First-principles data

[DFT-r2SCAN] cadmium beryllium oxide CdBeO2 [I-42d]: bulk modulus = 154 GPa
[r2SCAN+rVV10 shifted to the HSE06 gap] C13H15ClN2O6 [P21]: refractive index at 589 nm (along b) = 1.72, refractive index at 589 nm (at 32° from a) = 1.78, refractive index at 589 nm (at 34° from c) = 1.90
[DFT-HSE06] strontium protactinium molybdenum oxide SrPaMoO6 [P-31c]: calculated band gap = 1.53 eV
[DFT-r2SCAN] EuPdCd [Pnma]: unscreened plasma energy of free electrons = 3.61 eV, least unscreened plasma energy over polarisations = 3.28 eV, lowest plasmon = 11.19 eV, plasmonic quality −ε1/ε2 at 633 nm = 0.37, sunlight absorbed by an opaque piece = 39 %, daylight through a 10 nm film = 33 %
[DFT-r2SCAN] magnesium silver germanide Mg3Ag4Ge [I4/mmm]: formation energy = -0.10 eV/atom
[DFT-r2SCAN] barium scandium indium oxide Ba2ScInO6 [Fm-3m]: formation energy = -2.53 eV/atom
[DFT-r2SCAN] rhodium lead sulfide Rh3Pb2S2 [R-3m] (remark: metallic, and in good metals electrons carry most of the heat): bulk over shear modulus = 2.11, longitudinal sound speed = 3.98 km/s, transverse sound speed = 2.15 km/s, mean sound speed = 2.40 km/s, Debye temperature = 267 K, minimum lattice thermal conductivity = 0.65 W/(m K)
[DFT-r2SCAN] AlSnO(BO3) [Pnma]: energy above hull = 0.0 meV/atom, cohesive energy = 6.03 eV/atom, density = 4.60 g/cm³, formation energy with spin-orbit coupling = -2.539 eV/atom
[DFT-r2SCAN] Y3MgAgAu2Cd2 [Amm2]: width of hyperbolic range = 0.00 eV, mean interband ε2 from 800 to 2500 nm = 33
[r2SCAN+SOC] Sr3Ga2N4 [C2/c]: r2SCAN gap with the coupling = 2.15 eV
[r2SCAN+U] zinc tin vanadium fluoride ZnSnVF6 [P-31c]: field gradient Vzz (Zn) = 1.10 ×10²¹ V/m², field gradient's asymmetry (Zn) = 0.00, quadrupole coupling size (Zn) = 3.23 MHz, highest NQR line (Zn) = 0.970 MHz, field gradient Vzz (Sn) = -1.52 ×10²¹ V/m², field gradient's asymmetry (Sn) = 0.00
[DFT-r2SCAN] K2RhOs3O12 [R-3m]: mean Bader charge (K) = 0.92 e, mean Bader charge (Rh) = 1.60 e, mean Bader charge (Os) = 2.66 e, mean Bader charge (O) = -0.95 e
[r2SCAN+rVV10] C8H20S2Si2 [P-1]: formation energy = -0.17 eV/atom
[DFT-r2SCAN] WMoRh6 [P-6m2]: states at Fermi level with spin-orbit coupling = 0.81 per eV per atom
[r2SCAN+rVV10] C34H22N2S6 [P-1]: hole mass (at 11° from a) = 1.2 m_e, hole mass (at 18° from [1−10]) = 2.7 m_e
[DFT-r2SCAN] lanthanum nickel rhodium silicide LaNiRhSi2 [I-4m2]: field gradient Vzz (La) = -3.06 ×10²¹ V/m², field gradient's asymmetry (La) = 0.00, quadrupole coupling size (La) = 15.2 MHz, highest NQR line (La) = 3.26 MHz, field gradient Vzz (Ni) = -3.51 ×10²¹ V/m², field gradient's asymmetry (Ni) = 0.00
[DFT-r2SCAN] intermetallic MgMn2Au4Al [P4/mmm]: bulk modulus = 117 GPa
[DFT-r2SCAN] La4MgCo [C2/c]: net magnetic moment = 0.09 μB/atom
[DFT-HSE06] thallium silver technetium bromide TlAgTcBr6 [P312]: calculated band gap = 1.76 eV
[DFT-r2SCAN] intermetallic VW4Cr3 [P4/mmm]: mean Bader charge (V) = 0.77 e, mean Bader charge (W) = -0.37 e, mean Bader charge (Cr) = 0.24 e
[DFT-HSE06] calcium chromium nitride Ca6CrN5 [P63/mcm]: calculated least direct gap = 2.02 eV
[r2SCAN shifted to the HSE06 gap] rubidium lanthanum palladium oxide RbLaPdO3 [C2/m]: refractive index at 589 nm (at 3° from c) = 2.02, refractive index at 589 nm (nearly perpendicular to the bc plane) = 2.29, refractive index at 589 nm (along b) = 2.39
[DFT-r2SCAN] A-site-ordered perovskite NaCu3Ru4O12: shear modulus = 105 GPa, Young's modulus = 273 GPa, Poisson ratio = 0.31, density = 6.69 g/cm³, hydrostatic bulk modulus = 237 GPa, universal anisotropy index = 0.41
[r2SCAN+rVV10] C13H11NOS [P21]: volume = 9.5 Å³/atom
[r2SCAN+rVV10 shifted to the HSE06 gap] francium thallium telluride FrTlTe2 [I4/mcm]: refractive index at long wavelengths = 2.78, electronic permittivity = 7.74, refractive index at 589 nm = 3.83, birefringence at long wavelengths = 0.334, birefringence at 589 nm = 0.258, onset of direct absorption at 1 per μm = 1.89 eV
[DFT-r2SCAN] Y3Pd2Ag3 [P-62m]: wavelength (dip in reflectance) = 410 nm, reflectance (dip in reflectance) = 38 %
[DFT-r2SCAN] meisserite (Na5UO2(HSO4)(SO4)3·H2O): bulk modulus = 36 GPa
[DFT-r2SCAN] intermetallic CaMgSn6 [P4/mmm]: interband ε2 (0.5 eV) = 216, interband ε2 (0.75 eV) = 176, interband ε2 (1 eV) = 85, interband ε2 (1.25 eV) = 55, interband ε2 (1.5 eV) = 34, interband ε2 (2 eV) = 16
[r2SCAN+SOC] TlAlSi3O8 [P-1]: valence spin splitting = 0.00 meV, valence spin splitting coefficient α = 0.00 eV Å, conduction spin splitting = 0.00 meV, conduction spin splitting coefficient α = 0.00 eV Å
[DFT-r2SCAN] intermetallic HfCuAuIn [F-43m]: volume = 17.7 Å³/atom
[r2SCAN+rVV10] Hg3HfSe2Cl6 [P-3m1]: hole mass (in the ab plane) = 1.8 m_e, hole mass (along c) = 1.6 m_e
[r2SCAN+rVV10] ZnScTe [R-3m]: electrons per atom (filled shells, Zn 3d) = 9.9, band centre from the Fermi level (filled shells, Zn 3d) = -7.79 eV, electrons per atom (filled shells, Sc 3d) = 2.0, band centre from the Fermi level (filled shells, Sc 3d) = -2.56 eV, electrons per atom (filled shells, Te 5s) = 1.8, band centre from the Fermi level (filled shells, Te 5s) = -11.70 eV